Q: What does RPBE-D3//r2SCAN+rVV10 give for Hf(NEt2)4 adsorbed on dried amorphous SiO2, with strained, exposed Si and 1.4 free OH per nm² (intact molecule, surface coverage 0.34 nm^-2) (remark: the same calculation in r2SCAN+rVV10 missed its lab check; one small patch, and a learned potential made the glass; the surface is metastable, as it has a lower form; at best metastable, as a reacted form is lower in r2SCAN+rVV10)?
A: The energy of adsorption, negative when adsorption is favorable is -1.30 eV.